First-principles data

We ran PET-OMAD-S+D3(BJ) (machine-learned potential) on Ga2SeTe in No. 12 (remark: without LO-TO splitting) and found that its top optical phonon is 297 cm-1.